Calculated properties

Formula, Space group, Case, Method, Remark, Result
"NiSi(010) (bare, space group Pnma, shortest axis b)", -, "reaction Ru(tmm)(CO)3 → Ru(tmm)(CO)2* + CO* (with further changes of bonds; Ru(tmm)(CO)3 = tricarbonyl(trimethylenemethane)ruthenium), 1.13 nm² surface unit cell, gas-phase pressure of 10 Pa", transition-state theory on rev-vdW-DF2//r2SCAN+rVV10, "this method missed its lab check on sticking probabilities; a lower, reacted state exists; other bonds change too; the adsorbed molecule has a nearly broken bond; the product can fall back, so it assumes a further step that takes 1 s; the slab has a lower form", "log10 of the net rate per site in s⁻¹ at 150 °C, ignoring competing reactions 2.7; log10 of the net rate per site in s⁻¹ at 250 °C, ignoring competing reactions 1.4; log10 of the net rate per site in s⁻¹ at 350 °C, ignoring competing reactions -1.3; log10 of the net rate per site in s⁻¹ at 450 °C, ignoring competing reactions -3.3"
the reaction CH2CH* → C2H2* + H* on Al-terminated γ-TiAl(110), -, -, rev-vdW-DF2, not checked against measurements, ΔE_rxn (species adsorbed separately) -0.62 eV
c-silicon, -, "substitutional manganese, spin state with total moment 2 μB for defect charge +1 and 3 μB for defect charge 0", HSE06 + one-dimensional multiphonon theory, "may be a broken-symmetry spin state; from an extrapolated curve; such values missed their lab check badly, and real capture can be far faster", "direct non-radiative multiphonon capture cross-section for holes at 300 K, defect initially in charge state 0 4.3e-15 cm²; direct non-radiative multiphonon capture cross-section for holes at 150 K, defect initially in charge state 0 2.2e-15 cm²; direct non-radiative multiphonon capture cross-section for holes at 450 K, defect initially in charge state 0 5.3e-15 cm²; nonradiative hole capture coefficient at 300 K, direct multiphonon emission, for a centre initially in charge state 0 6.6e-08 cm³/s; E_a(σ_p) near 300 K, q = 0 before capture 0.02 eV"
iridium (Ir), No. 225, "uniaxial strain ⊥ (110), zero transverse strain", DFT (r2SCAN), past the first instability in r2SCAN, minimum eigenvalue of the acoustic tensor at 12% tensile strain 9.6 GPa
titanium nitride (TiN), No. 225, "type-B close-packed step edge with a triangular microfacet on the N-terminated (111) face, single-height step on vicinal (332) with 13.8 Å wide terraces, no reconstruction, PBEsol lowest-energy edge at midpoint chemical potentials, minimum coordination number 3 at N, N-deficient by 0.67 atoms per repeat unit with respect to the bulk and terraces", DFT-PBEsol, the same calculation in r2SCAN+rVV10 missed its lab check; the unreconstructed terrace may be unstable against steps, formation energy per step period at the center of the chemical potential range bounded by the pure elements -709 meV; E_step per unit length (μ midway between the pure-element limits) -238.3 meV/Å; formation energy per step period at the chemical potential of elemental titanium -2005 meV; formation energy per step period at the chemical potential of elemental nitrogen 586 meV
an isolated pair of neutral Sb and Tl atoms, -, lowest electronic state found, scalar-relativistic r2SCAN, -, ε_HOMO(R = 2.6 Å) -4.50 eV
a-Al2O3 on monolayer MoS2, -, mean line of the regular Mo atoms inside the monolayer MoS2 in a stack, PBEsol ΔSCF on HSE06+D3(BJ) geometries, one small model of the interface, "core-level Mo 3d5/2 binding energy (from the valence band maximum of monolayer MoS2, calibrated to one measured line) 228.49 eV"
amorphous In-Ga-Zn oxide (In:Ga:Zn = 2:1:1), -, "12 O atoms (those within 4 Å of the defect) at an O vacancy (charge +2; the missing O was bonded to 1 In, 1 Ga and 2 Zn; nearest metals Zn at 1.9 Å, In at 2.4 Å, Zn at 2.8 Å, Ga at 2.8 Å and Ga at 3.6 Å)", DFT (r2SCAN), "not checked against measurements; a learned potential made the glass; includes a lasting rearrangement of the glass; without the cell's charged background, about 0.2 eV higher per unit of positive charge", "mean O 1s ΔBE (initial state, same atoms, defective minus defect-free) 0.17 eV"